## Ag3Sb [Pmm2]
r2SCAN results
density of states N(E) averaged over approximately EF ± 0.4 eV: 0.290 states/eV per atom